Calculated properties

r²SCAN + T-matrix and Boltzmann transport predicts that $\mathrm{Co_{In}}$ in ZnInGaO$_{4}$ in R3m (ordered model, q = +1, S = 1/2, without phonon-carrier scattering, n$_{def}$ = 1×10²⁰ cm⁻³) (remark: this method missed its lab check on dopants that give free carriers; the defect's scattering is probably a little low; leaves out scattering by the defect's spin or reorientation; the change in the bonds probably reaches beyond the atoms calculated; the real, disordered material conducts heat much less well) has an average rate of phonon scattering by defects at 0.5 THz of 0.017 ns⁻¹, an average rate of phonon scattering by defects at 1 THz of 0.27 ns⁻¹, an average rate of phonon scattering by defects at 1.5 THz of 1.4 ns⁻¹, an average rate of phonon scattering by defects at 2 THz of 3.7 ns⁻¹, an average rate of phonon scattering by defects at 3 THz of 38 ns⁻¹ and an average rate of phonon scattering by defects at 4 THz of 67 ns⁻¹.